Simulation summary

- gaseous GeMe3(OPh), name: trimethyl(phenoxy)germane: ωB97M-V//ωB97X-D3(BJ) (remark: not checked against measurements; the ion is at best metastable) adiabatic electron affinity -0.62 eV, first VDE of the corresponding monoanion 2.13 eV
- amorphous Al2O3 surface with an OH density of 7.2 nm⁻², reaction O-H* + MoCl5 → O-MoCl4* + HCl at a full inhibitor layer of hexafluoroacetylacetone (enol) (bound by Hhfac + OH* → C5HO2F6* + H2O; 2.7 per nm²), less one molecule per cell,, supercell area 1.11 nm², p_gas = 10 Pa: transition-state theory on rev-vdW-DF2//r²SCAN+rVV10 (remark: not checked against measurements; one patch of a glass that a learned potential made; the slab has a lower form; with estimated vibrations) log10 of the net rate per site in s⁻¹ at 250 °C, for this reaction in the absence of competing ones -2.9, log10 of the net rate per site in s⁻¹ at 400 °C, for this reaction in the absence of competing ones -2.7, log10 of the net rate per site in s⁻¹ at 550 °C, for this reaction in the absence of competing ones -2.6